Calculated properties

(100) orthorhombic CdCu<sub>2</sub>S<sub>2</sub>Se<sub>2</sub>Sn surface [Fmm2, #42], CdSnS<sub>2</sub> termination above Cu<sub>2</sub>Se<sub>2</sub> and, on the other side, Cu<sub>2</sub>Se<sub>2</sub> termination above CdSnS<sub>2</sub>
functional: DFT-r2SCAN
average surface energy: 0.47 J m⁻²
directionally averaged mean tensile surface stress f: 0.7 N/m

(10-10) C14 Be<sub>2</sub>Mo surface, 2 Be termination above 2 Be and Mo<sub>2</sub>Be and, on the other side, 2 Be termination above Mo<sub>2</sub>Be
functional: DFT-r2SCAN
average surface energy: 3.29 J m⁻²
directionally averaged mean tensile surface stress f: 2.2 N/m

(001) monoclinic BiO<sub>6</sub>Sr<sub>3</sub> surface [P2<sub>1</sub>/c, #14], a half layer of O termination above O and SrBi and, on the other side, a half layer of O termination above O and Sr
functional: DFT-r2SCAN
average surface energy: 0.54 J m⁻²
directionally averaged mean tensile surface stress f: 0.4 N/m

(031) orthorhombic AlCu<sub>2</sub>S<sub>3</sub> surface [Imm2, #44], a half layer of S termination above Cu<sub>2</sub>Al
functional: DFT-r2SCAN
average surface energy: 0.74 J m⁻²
directionally averaged mean tensile surface stress f: -0.8 N/m

(100) monoclinic Ba<sub>2</sub>BiNdO<sub>6</sub> surface [C2/m, #12], O termination above 2 Ba and, on the other side, 2 O termination above NdBi
functional: DFT-r2SCAN
average surface energy: 0.98 J m⁻²
energy of occupied surface states above the valence band maximum: 0.54 eV
unoccupied surface-state depth (E<sub>c</sub> − E<sub>ss</sub>): 0.85 eV
directionally averaged mean tensile surface stress f: 0.9 N/m

(101) tetragonal IrSi<sub>3</sub>Tb surface [I4mm, #107], Tb termination above Si and, on the other side, Si termination above Si and Ir
functional: DFT-r2SCAN
average surface energy: 1.40 J m⁻²
directionally averaged mean tensile surface stress f: 1.5 N/m

(100) triclinic Ca<sub>8</sub>In<sub>3</sub> surface [P-1, #2], Ca termination above Ca and 2 In and, on the other side, Ca termination above Ca and Ca<sub>2</sub>In<sub>2</sub>
functional: DFT-r2SCAN
average surface energy: 0.64 J m⁻²
directionally averaged mean tensile surface stress f: 0.6 N/m

(101) tetragonal In<sub>7</sub>LaPt<sub>2</sub> surface [I4/mmm, #139], In termination above Pt and, on the other side, In termination above In and In
functional: DFT-r2SCAN
average surface energy: 0.86 J m⁻²
directionally averaged mean tensile surface stress f: 0.8 N/m

(100) tetragonal IrV surface, Ir termination above V and, on the other side, V termination above Ir
functional: DFT-r2SCAN
average surface energy: 2.92 J m⁻²
directionally averaged mean tensile surface stress f: 1.4 N/m

(001) triclinic ordered AgCd<sub>0.5</sub>Zn<sub>1.5</sub>GaS<sub>4</sub> surface [P1, #1], AgGaS<sub>2</sub> termination above S and, on the other side, S termination above 2 Zn
functional: DFT-r2SCAN
average surface energy: 0.44 J m⁻²
directionally averaged mean tensile surface stress f: 0.2 N/m

(001) tetragonal BaNiSn<sub>3</sub> surface [I4mm, #107], a half layer of Ba termination above Sn and, on the other side, a half layer of Ba termination above Ni
functional: DFT-r2SCAN
average surface energy: 0.84 J m⁻²
directionally averaged mean tensile surface stress f: 0.1 N/m

(001) orthorhombic C<sub>2</sub>SiTa<sub>4</sub> surface [Cmcm, #63], Ta termination above C and, on the other side, TaSi termination above Ta
functional: DFT-r2SCAN
average surface energy: 2.59 J m⁻²
directionally averaged mean tensile surface stress f: 3.3 N/m

(010) orthorhombic Al<sub>3</sub>Co<sub>4</sub>Ge surface [Pmmm, #47], Co<sub>2</sub>AlGe termination above Co<sub>2</sub>Al<sub>2</sub> and, on the other side, Co<sub>2</sub>Al<sub>2</sub> termination above Co<sub>2</sub>AlGe
functional: DFT-r2SCAN
average surface energy: 1.95 J m⁻²
directionally averaged mean tensile surface stress f: 3.0 N/m

thiospinel CoRh2S4 [Fd-3m], (311) surface, ending in Rh over 3 S and, on the other side, ending in 3 S over S
functional: DFT-r2SCAN
average surface energy: 1.11 J m⁻²
directionally averaged mean tensile surface stress f: 0.4 N/m

(10-10) hexagonal GeMnNb surface [P-62m, #189], a half layer of Mn termination above Ge and, on the other side, a half layer of Mn termination above GeMnNb
functional: DFT-r2SCAN
average surface energy: 2.04 J m⁻²
directionally averaged mean tensile surface stress f: 1.7 N/m

(110) tetragonal CuInSiTe<sub>4</sub> surface [I-4, #82], CuInTe<sub>2</sub> termination above Te and, on the other side, Te termination above Si
functional: r²SCAN+rVV10
average surface energy: 0.51 J m⁻²
unoccupied surface-state depth (E<sub>c</sub> − E<sub>ss</sub>): 0.77 eV
directionally averaged mean tensile surface stress f: 0.5 N/m